Computed values

According to r2SCAN on r2SCAN+rVV10 geometries, an O atom (in CO; bonded to C) of reacted W(CO)6 (split into C5O5W (on Cu) and CO (on Cu)) on clean (100) surface of copper (coverage 0.99 per nm²) (remark: other products may be lower) has a ground-state Bader charge of O of -1.06 e, an O Bader charge (core-hole state, incl. hole charge) of -0.73 e and an adsorbate's uptake of Bader electrons in response to core ionisation (overstates the charge transfer) of 1.02.

According to DFT (LDA), tetragonal (P42/nmc) Hf0.5Zr0.5O2 with La on 9.38% of the cation sites and P on 9.38% of the cation sites (stress-free, one quasi-random Hf13Zr13La3P3O64 cell) (remark: not checked against measurements; the tetragonal cell is distorted, and is tetragonal only on average) has a ⟨ε∞⟩ of 5.06.

According to LAK on r2SCAN geometries, an O atom (bonded to 1 Ga and 2 Zn; to 1 Ga and 3 Zn without the defect; 3.89 Å from the defect) at interstitial H (charge -1; as a hydroxyl; nearest metals Zn at 2.4 Å, Zn at 2.5 Å, Ga at 2.6 Å, Ga at 2.7 Å and Zn at 2.7 Å) in amorphous Ga-Zn oxide (Ga:Zn = 1:1) (remark: such values missed their lab check; a learned potential made the glass; metals trap two of the electrons; includes a lasting rearrangement of the glass) has a ¹⁷O QCC (C_Q) of 4.11 MHz.

At the one-shot HSE06 on r2SCAN+rVV10 orbitals and geometries level, a free-standing (001) slab of polar orthorhombic (Pca21) Hf₀.₅Zr₀.₅O₂ with 6 cation layers (polar axis c, Hf and Zr in alternate planes, 1×2 cell, with 2 × (OH⁻ added on the positive face and H⁺ added on the negative face), doped with 2 Sm for Hf and 1 O vacancy per 53 Å² cell, dopants in the outermost cation layer at the polarization's positive face) (remark: not checked against measurements; includes a lasting rearrangement of the host; sensitive to the arrangement of H; the k-mesh can miss a band edge; 4f levels left out) shows an ionization potential E_vac − E_VBM at the positively polarized surface of 7.01 eV, an IP on the negative side of the polarization of 6.32 eV, an electron affinity of the positive polar surface of 2.01 eV, an electron affinity (negative polarization face) of 1.32 eV and a theoretical Eg (counting any surface states) of 5.01 eV.

According to HSE06 on r2SCAN geometries, one impact of a neutral 25 eV H atom on clean β-Si₃N₄ (0001) surface after reconstruction (incident along the normal, aimed at a point 0.1 Å from the highest Si atom, on a line that passes 0.10 Å from Si 0.6 Å below the top and 1.66 Å from N at the top, slab at 0 K, at the moment of the greatest force on the projectile) (remark: not checked against measurements; the pseudopotentials make the closest collision's repulsion too low; one trajectory, not a mean) has an E_pot relative to the resting slab plus the isolated projectile of 24.22 eV.

According to LAK on r2SCAN geometries, Al_Cd-doped wurtzite CdSe (P63mc, 2.78% of Cd sites, 4.9×10²⁰ cm⁻³) (periodic array of neutral dopants, at the undoped r2SCAN+rVV10 lattice, no spin-orbit coupling) (remark: not checked against measurements) has a folding-corrected band slope dE/dk at the Fermi surface relative to the undoped band's of 0.99, a spectral weight of the unfolded band at the Fermi surface of 97 %, an Al band character at EF of 1.5 % and a host band weight on the substitution site before doping (at the Fermi surface) of 1.3 %.

At the r2SCAN on HSE06 geometries level, Ag_Si in 4H-silicon carbide (4H polytype, charge -2, spin 1/2, on the hexagonal site of Si, about C1 symmetry, nucleus: Si with 4 C at 1.83 to 1.90 Å, 4.94 Å from the atom with the most spin) (remark: rough, as it's sensitive to the k-mesh; the isotropic part lacks core polarization) shows a Fermi-contact hyperfine coupling a for silicon-29 of 16.0 MHz and an anisotropic ²⁹Si hyperfine constant b (A∥ = a + 2b) of -0.79 MHz.

At the PW6B95-D3(BJ)//ωB97X-D3(BJ) level, the protonolysis reaction GeH₂(NH₂)₂(g) + NH₃(g) → GeH(NH₂)₃(g) + H₂(g) shows a ΔrH(298 K) of -12.3 kJ/mol.

According to r2SCAN on HSE06 geometries, Mn_Zr in monoclinic zirconia (space group No. 14) (charge +2, spin 1/2, about C1 symmetry, nucleus: O with 1 Mn at 2.00 Å and 2 Zr at 2.33 to 2.50 Å, 2.0 Å from the atom with the most spin) (remark: the ground state is unsure; may be spin-contaminated) has a ¹⁷O nuclear quadrupole coupling e²Qq/h of -11.9 MHz and a net spin within the atom's Voronoi cell of -0.865 electrons.

According to harmonic transition-state theory on optB88-vdW//rev-vdW-DF2, the reaction MoH2Cp2* + H* → MoHCp2* + H2* on Si-terminated tetragonal MoSi2(112) precovered with 7.3 H per nm² (1.65 nm² cell) (remark: the same calculation in rev-vdW-DF2 missed its lab check on clean surfaces' barriers; the surface itself rearranges; may be too fast, as any rise to the separated fragments isn't counted) has a log10 of the forward rate constant in s⁻¹ at 200 °C, per site at unit coverages of 2.0, a log10 of the forward rate constant in s⁻¹ at 300 °C, per site at unit coverages of 3.9 and a log10 of the forward rate constant in s⁻¹ at 400 °C, per site at unit coverages of 5.2.

According to HSE06 (partly with r2SCAN force constants) + T-matrix and Boltzmann transport, Ni_Al in AlN (aluminum nitride) (charge -2, 1 unpaired electron, no free-carrier scattering, 1e20 defects/cm³, averaged over directions) (remark: the same calculation in r2SCAN missed its lab check on dopants that give free carriers; the defect's scattering is probably a little low; leaves out scattering by the defect's spin or reorientation; rough, as an atom is too loosely held to be harmonic) has a lattice thermal conductivity (T = 300 K, boundary mean free path Λb = 20 nm) of 27.2 W/(m K), a lattice thermal conductivity (T = 300 K, boundary mean free path Λb = 100 nm) of 55.2 W/(m K) and a lattice thermal conductivity (T = 300 K, boundary mean free path Λb = 1000 nm) of 91.7 W/(m K).

According to r2SCAN+rVV10, Al- and H-doped o-HfO₂ (Pca2₁), Al on 6.25% of cation sites and H on 3.12% of anion sites (stress-free, one quasi-random Hf30Al2O62H2 cell) (remark: not checked against measurements) has a ⟨ε∞⟩ of 4.69.

At the harmonic transition-state theory on r2SCAN+rVV10//rev-vdW-DF2 level, the reaction MoCp(CO)2(NO)* → MoCp(CO)(NO)* + CO* on Mo(110) precovered with 6.8 O per nm² (1.75 nm² cell) (remark: the same calculation in rev-vdW-DF2 missed its lab check on clean surfaces' barriers; the barrier may be too high, as the path starts above the reactants' lowest state; may be too fast, as any rise to the separated fragments isn't counted) shows a log10 of the reactive sticking probability at 300 °C, assuming no blocking by the layer of 0.0.

According to transition-state theory on r2SCAN+rVV10, the reaction Si-O + H2 → Si-H + H-O of one molecule with one Si-O bond in amorphous La2Si2O7 (at one 1.63 Å bond picked as typical, with the attacked Si bonded to 4 O, and the leaving O to 1 Si and 2 La at angles of 103° and 134° to the bond) (remark: not checked against measurements; a learned potential made the glass; other bonds change too; may be several orders of magnitude too high; the search is unsure in glasses with a metal; the highest of 2 saddles; includes the molecule's move from another atom, where it may react more easily; no tunnelling or back reaction) has a common logarithm of the rate constant in s⁻¹ at T = 25 °C, given a molecule neighboring the bond of -24.0.

At the r2SCAN+rVV10 level, polar orthorhombic (Pca21) Hf₀.₅Zr₀.₅O₂ with N on 3.12% of the anion sites and compensating vacancies on 1.56% of the O sites ((111) film at -2% biaxial strain, one quasi-random Hf16Zr16O61N2 cell, uniform polarization reversal with the polar and spacer layers swapping roles) shows a volume per cation at the transition state of 33.19 Å³ and a theoretical Eg (at the transition state) of 3.39 eV.

At the ωB97M-V/C-PCM//B3LYP-D4 level, the oxidation by H₂O₂(aq) combined with H₃O⁺ of the gallium-phosphorus bond in the Ga(OH)₂(H₂O)-PH₂ cluster used to model GaP (3 further explicit waters, etchant at 1 mol/L, its parts already together, multistep oxidation) (remark: this method missed its lab check; probably too high, as this functional overestimates saddles with a long O-O bond; the metal has fewer neighbors than in many solids, so may react far more easily than its film; the metal may hold too few waters; ωB97M-V's barriers on metals are below measured ones) shows a per-bond log10 TST rate (rate in s⁻¹) for 1 M preassociated etchant at T = 25 °C of -4.3.

At the HSE06 ΔSCF level, a C atom (bonded to 1 C at 1.33 Å and 3 Si at 1.97 to 1.99 Å; bonded to the added C; 0.2 Å into the 4H-SiC from the interface) at interstitial C (charge 0; 1.0 Å into the amorphous SiO2 from the interface) in a stack of 4H-SiC(1-100) with an overlayer of SiO₂ (remark: atoms' shifts narrowly missed their lab check; one small model of the interface; includes a wider rearrangement of the stack; atoms move off their sites) shows a C 1s CLS vs. the mean BE inside defect-free 4H-SiC of 2.38 eV.

At the DFT (r2SCAN) level, an extra Ta atom in amorphous Pd80Si20 (relaxed from the largest voids, mean over sites) (remark: this method missed its lab check; a learned potential made the glass; other atoms move most in some hops; single hops understate the barrier to diffusion) shows an activation energy of the lowest-barrier elementary jump of 0.98 eV.

According to PBEsol ΔSCF on r2SCAN+rVV10 geometries, a C atom (in a molecule with no bond to the surface; bonded to 2 H, O and C) of intact adsorbed BuOH on α-cristobalite SiO2(101) with 2.4 OSiMe3 and 2.4 OH per nm² (coverage 0.61 per nm²) (remark: its lab check passed, but had no case like this; one of several forms of this termination) has a C 1s BE (vs. E_vac of the adsorbate-free surface, one-point calibration to experiment) of 290.96 eV.

At the HSE06 on r2SCAN geometries level, an O atom (bonded to 2 Ga and 2 Zn; 2.72 Å from the defect) at an O vacancy holding one H (charge -1; as H on metal; the missing O was bonded to 2 Ga and 1 Zn; nearest metals Ga at 1.4 Å, Ga at 2.1 Å, Zn at 2.6 Å, Ga at 2.9 Å and Ga at 3.1 Å) in non-crystalline In–Ga–Zn oxide with [In]:[Ga]:[Zn] = 1:2:1 (remark: such values missed their lab check; a learned potential made the glass; it may ionize in a larger cell; metals trap two of the electrons, and in HSE06 such forms are almost never as stable as charge +1) shows a ¹⁷O QCC (C_Q) of 2.08 MHz.

According to r2SCAN+rVV10//rev-vdW-DF2, the reaction CHCHCH* → C2H2* + CH* on Ir(100) (remark: not checked against measurements) has a reaction energy for separately adsorbed reactants and products of -0.71 eV.

According to DD-PBE0 on HSE06 geometries, Co_Al in α-alumina (charge +1, spin 1/2, about C3 symmetry, nucleus: Al with 6 O at 1.83 to 2.01 Å, 2.64 Å from the atom with the most spin) has an aluminum-27 nuclear quadrupole coupling eQV_zz/h of 4.61 MHz and a net spin within the atom's Voronoi cell of 0.002 electrons.

At the DFT-PBEsol level, cubic zinc-blende Al₀.₆₇Sc₀.₃₃N with 4.17% of the cations substituted by Ca and 4.17% by Ti (stress-free, one quasi-random Al28Sc16Ti2Ca2N48 cell) (remark: not checked against measurements) shows a unit-cell parameter a of 4.573 Å.

At the HSE06 on r2SCAN geometries level, an O atom (bonded to 2 In, 1 Ga and 1 Zn; 3.79 Å from the defect) at an O vacancy (charge 0; the missing O was bonded to 2 Ga; nearest metals Ga at 1.7 Å, Ga at 1.7 Å, Zn at 2.7 Å, Ga at 2.9 Å and Zn at 3.1 Å) in amorphous In-Ga-Zn oxide (In:Ga:Zn = 1:4:1) (remark: such values missed their lab check; a learned potential made the glass) shows a ¹⁷O QCC (C_Q) of -2.38 MHz.

According to r2SCAN+rVV10, the etch step (*NH)2(*O)SiF + HF(g) + NH3(g) → (*NH)2SiF2 + *OH + NH3(g) (HF breaking the Si-O back bond, with NH3 as the proton's relay) on amorphous Si₂N₂O surface with 1.7 NH₂/nm², 3.4 OH/nm² and 3.4 NH/nm² (at the Si that starts bonded to F at 1.59, O at 1.64, N at 1.69 and N at 1.71 Å, whose 1.64 Å bond breaks, 1.18 nm² cell) (remark: this method missed its lab check on barriers; its edge-sharing tetrahedra may be unusually reactive; one patch of a glass that a learned potential made; one site of one small amorphous model; the surface is metastable, as it has a lower form) has a TS energy relative to isolated reactants of -0.52 eV and a ΔE‡_rev (adsorbed products → TS) of 0.70 eV.

At the rev-vdW-DF2 level, an ordered monolayer of the thiol C10H5F17S (R-SH → RS* + H*, R = 1H,1H,2H,2H-perfluorodecyl, H* on a surface anion) on bare tetragonal SrTiO3(001), SrO-ended (1.65 molecules per nm², 1 per cell) shows a N_gauche in the tails of 1 per cell, a number of adsorbate–surface bonds averaged over the molecules of 5 per molecule, an average adsorbate–substrate bond length d(F–Sr) of 2.96 Å and an average adsorbate–substrate bond length d(S–Sr) of 3.09 Å.

At the HSE06 at r2SCAN's lattice level, N_O-N_O in cubic yttrium oxide (charge +1, C2 symmetry) shows a nitrogen–nitrogen bond distance in the defect centre of 1.376 Å.

At the r2SCAN-D4//ωB97X-D3(BJ) level, the reaction Cr(CO)₄(OH₂)(g) → Cr(CO)₃(OH₂)(g) + CO(g) (remark: not checked against measurements) shows a ΔE_diss(0 K) of 1.77 eV.

At the r2SCAN+rVV10 level, non-polar orthorhombic (Pbcn) HfO2 with Y on 12.5% of the cation sites, Ti on 6.25% of the cation sites and compensating vacancies on 3.12% of the O sites (stress-free, one quasi-random Hf26Y4Ti2O62 cell) (remark: not checked against measurements) shows a theoretical Eg (counting any defect levels) of 3.70 eV.

At the DD-PBE0 on HSE06 geometries level, Os_Ti in rutile titanium dioxide (charge +1, spin 3/2, about D2h symmetry, nucleus: Ti with 6 O at 1.93 to 2.00 Å, 3.59 Å from the atom with the most spin, mean of 4 alike) (remark: hardly checked against measurements for such a metal) shows an isotropic hyperfine parameter a for ⁴⁷Ti of -0.98 MHz and a dipolar hyperfine constant T for ⁴⁷Ti (A∥ = a_iso + 2T) of -0.21 MHz.

According to ωB97M-V/SMD//B3LYP-D4 with 12 explicit outer waters, the aqueous complexation of [Co(H₂O)₆]²⁺ by C₁₀H₈N₂ yielding [Co(C₁₀H₈N₂)(H₂O)₄]²⁺ + 2 H₂O (ligand, in any protonation state: 2,2′-bipyridine) (remark: this method missed its lab check; the method's mean absolute error on like measurements is 2.5 log units) has a log stability constant (log₁₀ K) at 25 °C of 10.7 and a standard free energy of reaction (ΔG°_r, 25 °C) of -61.0 kJ/mol.

At the hybrid DFT (HSE06) level, interstitial H in amorphous In-W oxide (In:W = 14:1) (156-atom sample no. 4, Fermi level at the conduction band minimum, against ½H2) (remark: a learned potential made the glass; not checked against measurements) shows a formation energy E^f[X^q] of the lowest-energy site, q = +1 of -1.49 eV and a most-stable-site formation energy (charge -1, only hydridic H counted at -1) of 0.85 eV.